Computed values

| formula | space group | method | result |
|---|---|---|---|
| Cu$_2$Na$_2$S$_3$ | C2/m | r2SCAN meta-GGA | ρλ along the worst axis 78.7 ×10⁻¹⁶ Ω m² |
| Ti3Nb3Ge2Si | P-62m | r2SCAN meta-GGA | nearest-neighbour bond length d(Ti–Si) 2.48 angstrom; nearest-neighbour bond length d(Ti–Ge) 2.61 angstrom; nearest-neighbour bond length d(Nb–Ge) 2.74 angstrom |
| MnTmGe | P$\bar{6}$2m | r2SCAN meta-GGA | interband imaginary permittivity ε″ at 0.5 eV 31; interband imaginary permittivity ε″ at 0.75 eV 26; interband imaginary permittivity ε″ at 1 eV 22; interband imaginary permittivity ε″ at 1.25 eV 17; interband imaginary permittivity ε″ at 1.5 eV 18; interband imaginary permittivity ε″ at 2 eV 19 |
| GaAgLa | Pmma | r2SCAN meta-GGA | reflectance at a wavelength of 450 nm 48 %; reflectance at a wavelength of 550 nm 51 %; reflectance at a wavelength of 633 nm 48 %; reflectance at a wavelength of 650 nm 49 % |